DFT results

LaAlTeSe [Pm], (3+3) SL by r2SCAN => density 5.614 g/cm³, mean distance to the nearest neighbour 2.736 Å, lattice constant a 4.419 Å, lattice constant b 12.93 Å, lattice constant c 6.162 Å, β of the conventional cell 110.1 °
Hf₂Ir₃ [I4/mmm] by TM (remark: doubtful: it includes the strain energy of another functional's geometry) => formation energy -0.65 eV/atom